DFT results

* indium phosphide, In-site Sb (Sb$_{\mathrm{In}}$), charge 0, atom: P with 3 In at 2.57 Å and 1 Sb at 2.65 Å, 2.7 Å from the defect: PBEsol ΔSCF on r2SCAN geometries (remark: such values missed their lab check, which had only other elements; one k-point can split like atoms by about 0.3 eV) core-level P 2p binding-energy shift (relative to the perfect crystal) -0.04 eV
* beta-Si3N4 (P63/m), P on Si's site next to P on Si's site, charge 0, atom: P with 4 N at 1.54 to 1.70 Å, part of the defect: r2SCAN ΔSCF (remark: such values missed their lab check, which had only other elements) core-level P 2p binding-energy shift (relative to P on Si's site at charge +1) -1.48 eV, initial-state part of the P 2p shift (relative to P on Si's site at charge +1) -1.52 eV, final-state (screening) part of the P 2p shift (relative to P on Si's site at charge +1) 0.04 eV
* 4H-silicon carbide, C-site P adjacent to C-site F (P$_{\mathrm{C}}$–F$_{\mathrm{C}}$), 4H polytype, charge 0, on the C site with 4 Si at 1.89 Å, atom: P with 4 Si at 2.15 to 2.27 Å, part of the defect: r2SCAN ΔSCF (remark: such values missed their lab check, which had only other elements) core-level P 2p binding-energy shift (relative to P on Si's site at charge +1) -3.75 eV, initial-state part of the P 2p shift (relative to P on Si's site at charge +1) -3.50 eV, final-state (screening) part of the P 2p shift (relative to P on Si's site at charge +1) -0.25 eV